First-principles data

## Ba2Nb3O9 (P-3m1)
r²SCAN results
ΔE$_{f}$: -3.1 eV per atom

## RbMn$_{4}$O$_{8}$ (C2/m, no. 12)
r²SCAN results
ΔE$_{f}$: -2.1 eV per atom

## Ba$_{4}$Bi$_{3}$ (I-43d, no. 220)
r²SCAN results
ΔE$_{f}$: -1.2 eV per atom

## RbBiHf$_{2}$O$_{6}$ (Pmm2, no. 25)
HSEsol results
ΔE$_{f}$: -2.8 eV per atom

## LuTaON2 (Pnma)
r²SCAN results
ΔE$_{f}$: -2.2 eV per atom

## NiCuAl3 (P3m1)
r²SCAN results
ΔE$_{f}$: -0.5 eV per atom

## ZrBH (R-3m, no. 166)
PBE results
ΔE$_{f}$: -0.8 eV per atom

## KBaCo$_{2}$O$_{4}$ (I-4, no. 82)
HSE06 results
ΔE$_{f}$: -1.7 eV per atom

## TlHgSbTe$_{3}$ (Cmcm, no. 63)
r²SCAN+rVV10 results
ΔE$_{f}$: -0.2 eV per atom

## beryllium aluminium oxide (BeAl$_{2}$O$_{4}$) (I-42d, no. 122)
r²SCAN results
ΔE$_{f}$: -3.1 eV per atom
experimental value: BeAl2O4 (chrysoberyl, Pnma): formation enthalpy -2300.8 kJ/mol (298.15 K)

## GdRe$_{4}$GeSi (Cmmm, no. 65)
r²SCAN results
ΔE$_{f}$: -0.4 eV per atom

## luberoite (Pt$_{5}$Se$_{4}$)
r²SCAN results
ΔE$_{f}$: -0.4 eV per atom
experimental value: formation enthalpy -242.7 kJ/mol, or -0.2795 eV/atom (monoclinic, 298 K)